MoIr5RhGa in Pmmm | PET-MAD-S 1.6 (machine-learned potential) | enthalpy of formation: -0.31 eV atom⁻¹
Mg4CdHgZn2Se8 in Pm | DFT-HSE06 | avg. distance from Hg to its 4 NNs: 2.646 angstrom | avg. distance from Cd to its 4 NNs: 2.631 angstrom
orthorhombic strontium digermanide | DFT-HSE06 | calculated maximum gap around the Fermi energy: 0.811 eV | calculated energy gap between occupied and unoccupied states: 0.811 eV
VRb2F4 in I4/mmm, Ba replacing Rb (Ba_{Rb}), substituted fraction x = 1/8 | DSH (remark: doubtful) | total spin moment ms of the cell: 0.000 Bohr magnetons | largest on-site spin moment: 2.503 Bohr magnetons
inverse Heusler CoFe2Si, (110) surface, film thickness 3.9 Å | DFT-PBEsol | electronic density of states near the Fermi level (within about 0.2 eV): 0.989 states/eV per atom | DOS spin polarization near EF: -37.06 % | largest on-site spin moment: 2.722 Bohr magnetons
Rh2AuIr13 in C2, distant dopant pair | DFT (LDA) | electronic density of states near the Fermi level (within about 0.4 eV): 1.011 states/eV per atom
InAuSr in Pnma, (100) surface, film thickness 11.5 Å | DFT-PBEsol | electronic density of states near the Fermi level (within about 0.2 eV): 0.608 states/eV per atom
GaAg2Mg6 in P-3m1, neutral Ga-on-Ag antisite defect (Ga_{Ag}), 36-atom supercell | DFT-r2SCAN | mean radial displacement of the defect's first coordination shell (positive outward): 0.012 angstrom | largest atomic shift in the host crystal: 0.116 angstrom
Fe2Pd8Au in C2/m | MACE-MPA-0 (machine-learned potential) | enthalpy of formation: -0.09 eV atom⁻¹
Ag7AuAl2Sb in Cm | DFT-HSE06 | enthalpy of formation: -0.06 eV atom⁻¹
Mn2PbCl6 in P-31m, (11-20) surface, film thickness 12.9 Å | DFT-r2SCAN | avg. NN distance rNN: 2.514 angstrom | slab thickness between the outermost nuclei: 12.13 angstrom | shortest interatomic distance d_min: 2.423 angstrom
Sr6SeTe5 in C2/m | revPBE0 | calculated energy band gap: 3.24 eV